Calculated properties

With PBEsol ΔSCF on r2SCAN+rVV10 geometries, we obtain for a surface Ni atom (bonded to 4 Si, and to C of the adsorbate; 0.3 Å above the adsorbate-free surface's top heavy atom) beside reacted Ni(CO)4 (split into C3NiO3 (on Ni and Si) and CO (on Ni)) on pristine (010) facet of Pnma NiSi (smallest lattice constant b) (adsorbed at a surface density of 0.89 × 10¹⁴ per cm²) (remark: its lab check passed, but had no case like this; the thin slab distorts; the surface is metastable, as it has a lower form; other products may be lower) a Ni 2p3/2 binding energy shift relative to the substrate peak of -0.06 eV.